Computed values

amorphous SiO2 with 4.1×10¹⁴ OH/cm², reaction O-H* + RuO4 → O-RuO3(OH)* at a full inhibitor layer of 1,2,4-triazole (bound by triazole + OH* → C2H2N3* + H2O; 3.4 per nm²), supercell area 1.45 nm², p_gas = 10 Pa
functional: transition-state theory on r2SCAN+rVV10
remark: not checked against measurements; an unconfirmed saddle; one patch of a glass that a learned potential made; the slab has a lower form; with estimated vibrations
log10 of the prefactor of the reaction from the adsorbed state in s⁻¹ at 250 °C: 11.2
log10 k_fwd (k_fwd in s⁻¹, adsorbed reactant) at 250 °C: -4.1

bare TiN(100), reaction Ru(tmm)(CO)3 → Ru(tmm)(CO)2* + CO* (Ru(tmm)(CO)3 = tricarbonyl(trimethylenemethane)ruthenium) at a full inhibitor layer of butanal (bound by butanal → C4H7O* + ½ H2; 5.6 per nm²), less one molecule per cell,, 1.78 nm² cell, gas at 10 Pa
functional: transition-state theory on r2SCAN+rVV10
remark: not checked against measurements; with estimated vibrations
log10 of the prefactor of the reaction from the adsorbed state in s⁻¹ at 250 °C: 11.3
log10 k_fwd (k_fwd in s⁻¹, adsorbed reactant) at 250 °C: -11.8

amorphous HfO2 with 6.7×10¹⁴ OH/cm², reaction [C5H7O2]* + Ru(EtCp)2 → EtCp* + [C5H7O2]Ru(EtCp)* (Ru(EtCp)2 = bis(ethylcyclopentadienyl)ruthenium) at a full inhibitor layer of acetylacetone (enol) (bound by Hacac + OH* → C5H7O2* + H2O; 3.3 per nm²), supercell area 1.19 nm², p_gas = 10 Pa
functional: transition-state theory on r2SCAN+rVV10
remark: not checked against measurements; crowded by its periodic images; from a constrained structure, not a true saddle; one patch of a glass that a learned potential made; with estimated vibrations
log10 of the prefactor of the reaction from the adsorbed state in s⁻¹ at 250 °C: 12.5
log10 k_fwd (k_fwd in s⁻¹, adsorbed reactant) at 250 °C: -31.5

amorphous Si3N4 with 4.3×10¹⁴ cm⁻² NH2 and 4.3×10¹⁴ cm⁻² NH, reaction Ru(dmbd)(CO)3 → RuC9H10O3(NH2)* (in which the surface's Si-N bond parts, with what it took from the surface in brackets; Ru(dmbd)(CO)3 = tricarbonyl(2,3-dimethylbutadiene)ruthenium), supercell area 1.16 nm², p_gas = 10 Pa
functional: transition-state theory on r2SCAN+rVV10
remark: this method missed its lab check on sticking probabilities; its edge-sharing tetrahedra may be unusually reactive; one patch of a glass that a learned potential made; the slab has a lower form; with estimated vibrations
log10 of the prefactor of the reaction from the adsorbed state in s⁻¹ at 250 °C: 10.8
log10 k_fwd (k_fwd in s⁻¹, adsorbed reactant) at 250 °C: -6.4

clean Ru(0001), reaction [C5H14NSi]* + AlMe3 → Me* + [C5H14NSi]AlMe2* (AlMe3 = trimethylaluminium) at a full inhibitor layer of (dimethylamino)trimethylsilane (bound by SiMe3(NMe2) → SiC5H14N* + ½ H2; 1.9 per nm²), supercell area 1.57 nm², p_gas = 10 Pa
functional: transition-state theory on r2SCAN+rVV10
remark: not checked against measurements; an unconfirmed saddle; with estimated vibrations
log10 of the prefactor of the reaction from the adsorbed state in s⁻¹ at 250 °C: 13.1
log10 k_fwd (k_fwd in s⁻¹, adsorbed reactant) at 250 °C: -1.1

clean Mo(110), reaction [C5H13O2Si]* + Ru(tmm)(CO)3 → [C5H13O2Si]Ru(tmm)(CO)2* + CO (Ru(tmm)(CO)3 = tricarbonyl(trimethylenemethane)ruthenium) at a full inhibitor layer of trimethoxy(propyl)silane (bound by Si(nPr)(OMe)3 → SiC5H13O2* + CH2O* + ½ H2; 2.0 per nm²), supercell area 1.54 nm², p_gas = 10 Pa
functional: transition-state theory on r2SCAN+rVV10
remark: not checked against measurements; from a constrained structure, not a true saddle; with estimated vibrations
log10 of the prefactor of the reaction from the adsorbed state in s⁻¹ at 250 °C: 10.6
log10 k_fwd (k_fwd in s⁻¹, adsorbed reactant) at 250 °C: -7.5

clean W(110), reaction Hf(NMe2)4 → Hf(NMe2)3* + NMe2* (Hf(NMe2)4 = tetrakis(dimethylamido)hafnium) at a full inhibitor layer of acetylacetone (enol) (bound by Hacac → C5H7O2* + ½ H2; 2.7 per nm²), supercell area 1.48 nm², p_gas = 10 Pa
functional: transition-state theory on r2SCAN+rVV10
remark: not checked against measurements; an unconfirmed saddle; the inhibitors move aside, over an unknown barrier; with estimated vibrations
log10 of the prefactor of the reaction from the adsorbed state in s⁻¹ at 250 °C: 8.2
log10 k_fwd (k_fwd in s⁻¹, adsorbed reactant) at 250 °C: -9.9

bare Cu(111), reaction [C5H9O2]* + HfCp(NMe2)3 → NMe2* + [C5H9O2]Hf(C5H5)(NMe2)2* (HfCp(NMe2)3 = (cyclopentadienyl)tris(dimethylamido)hafnium) at a full inhibitor layer of pivalic acid (bound by tBuCOOH → C5H9O2* + ½ H2; 3.4 per nm²), 1.48 nm² cell, gas at 10 Pa
functional: transition-state theory on r2SCAN+rVV10
remark: not checked against measurements; a higher saddle may lie on the way; a surface atom is drawn up, over an unknown barrier; an unconfirmed saddle; with estimated vibrations
log10 of the prefactor of the reaction from the adsorbed state in s⁻¹ at 250 °C: 12.7
log10 k_fwd (k_fwd in s⁻¹, adsorbed reactant) at 250 °C: -8.9